Formula	Space group	Case	Theory	Remark	Result	observed
In2AlGaP2As2	C2	-	GGA-PBEsol	-	density ρ 4.658 g/cm3; average nearest-neighbour interatomic distance 2.444 Å; average distance from Ga to its 4 nearest neighbors 2.428 Å; average distance from Al to its 4 nearest neighbors 2.432 Å	-
(110) TiSnSe4 surface	Imma	5.2 Å thick film	GGA-PBE	-	computed smallest direct gap 0.611 eV	-
Al5PAs4	I-4	-	GGA-PBEsol	doubtful	conduction-band effective mass 0.31 m_e	-
HfTiSnSiO8	I-4m2	-	r²SCAN	-	maximum zone-centre phonon frequency ω_max of the modelled cell 982.3 cm^-1	-
(0001) NbMo2 surface	P-3m1	8.4 Å thick film	PET-OMAD-S (machine-learned potential)	-	E_surf 3.25 J/m^2	-
As2Te3	C2/m	sheet, 3-layer	HSE06	doubtful: the step to a band edge, which was taken from another method's bands, may not hold here	computed smallest direct gap 0.902 eV	bulk As2Te3 (C2/m): band gap = 1.0 eV (298 K)
PbHgSTe	R3m	V_S^0, simulation box of 32 atoms	LDA	-	computed gap between the highest occupied and lowest unoccupied levels 0.000 eV	-
Pb2Si2GeC3	Fmm2	-	vdW-DF-cx	doubtful: it includes the strain energy of another functional's geometry	enthalpy of mixing ΔH_mix from the P-4m2 end members PbSiGe2 and PbSiC2 141.6 meV per atom	-
TiWSi4	F222	Hf substituting for Ti, 1 in 6	AM05	doubtful: it includes the strain energy of another functional's geometry	ΔE_sub 0.54 eV	-
WO3	P4/mmm	W_i^0, 32-atom supercell at -0.5% (001) epitaxial strain	GGA-PBEsol	doubtful	total magnetic moment per cell 2.049 μ_B	-
(010) GeSiO4 surface	Cmmm	12.3 Å thick film	GGA-PBEsol	-	electron affinity (EA) 5.60 eV	-
Li	Im-3m	C_i^0, 54 atoms per supercell, pure elements as reference	WC	-	defect formation enthalpy ΔHf 1.72 eV	-